Computed values

At the r2SCAN+rVV10 level, the nonpolar orthorhombic Pbcn polymorph of HfO2 at an Co cation fraction of 9.38% and a compensating O-vacancy site fraction of 4.69% (zero pressure, one Hf29Co3O61 SQS) shows a mean Bader charge of Co of 1.36 e, a mean Bader charge of Hf of 2.72 e and a mean Bader charge of O of -1.36 e.